First-principles data

Q: What does r2SCAN+rVV10 give for the reaction C-H* + RuO4 → C-(RuO4·H)* at a full inhibitor layer of HCOOH (bound by HCOOH + OH* → CHO2* + H2O; 1.4 per nm²), less one molecule per cell, on amorphous SiO2 with a methylated surface, used as a model of SiOCH, having 2.8 Si-CH3 and 1.4 OH per square nanometer (surface cell area 1.45 nm²) (remark: not checked against measurements; one patch of a glass that a learned potential made; the slab may have a lower form)?
A: The energy of the transition state with respect to the separated reactants is 0.78 eV, the activation barrier from the adsorbed state is 1.36 eV, the inhibitor-induced shift in transition-state energy (inhibited minus uninhibited surface, each at its best site) is 0.00 eV and the reaction energy from the separated reactants to the adsorbed products is -0.90 eV.